According to r2SCAN, HfNi<sub>4</sub>Si<sub>2</sub> (space group P4<sub>2</sub>/mnm) has an E<sub>form</sub> of -0.6 eV per atom. According to an optimally tuned hybrid (PBE-based, with a spin-orbit correction), Hg<sub>3</sub>SnF<sub>6</sub> (space group C2/m) has a computed E<sub>g</sub>,dir − E<sub>g</sub>,fund (OT hybrid functional) of 0.42 eV. At the r2SCAN+rVV10 level, Mg<sub>3</sub>BrCl<sub>5</sub> (space group P6<sub>3</sub>cm) shows an E<sub>form</sub> of -2.1 eV per atom. At the r2SCAN level, GdAg<sub>2</sub>Si<sub>2</sub> (space group I4/mmm) shows a magnetization M of 0.0 μB per atom. At the r2SCAN+rVV10 level, BaInO2Cl (space group P4mm) shows a density of 5.08 g/cc, an energy relative to the most stable decomposition products of 217 meV atom⁻¹ and a crystal binding energy relative to isolated atoms of 4.65 eV per atom. At the r2SCAN+U level, Cd<sub>6</sub>FeO<sub>8</sub> (space group I4/mmm) shows an E<sub>form</sub> of -1.3 eV per atom. According to r2SCAN, LiBi3O4Cl2 (space group Amm2) has an average volume per atom of 18 A^3/atom. At the HSEsol level, RbTaCl6 (space group C2/c) shows a computed bandgap of 4.0 eV. At the r2SCAN level, Li2Cu(CN)3 (space group P3m1) shows a clamped-ion dielectric permittivity ε(∞) of 3.48, a lowest zone-centre optical mode frequency of -26 1/cm and a top of the phonon spectrum at Γ with the LO–TO correction applied of 2226 1/cm. According to r2SCAN+D4, PSI<sub>3</sub> (space group P2<sub>1</sub>/m) has a magnetization M of 0.0 μB per atom. At the r2SCANh level, MgCd<sub>3</sub>B<sub>4</sub>O<sub>10</sub> (space group P1) shows an average volume per atom of 11 A^3/atom. Experimentally, ZnAs2 (P21/c) has a density of 5.08 g/cm³. According to r2SCAN+rVV10, ZnAs<sub>2</sub> (space group I4<sub>1</sub>22) has a density of 5.65 g/cc, an energy relative to the most stable decomposition products of 66 meV atom⁻¹ and a crystal binding energy relative to isolated atoms of 2.74 eV per atom.